Q: What does r²SCAN+rVV10 give for V2O5·3H2O (#1)?
A: The energy of formation is -1.7 eV per atom.

Task: estimate the r²SCAN result for Y4C7 (#14).
Answer: energy of formation -0.5 eV per atom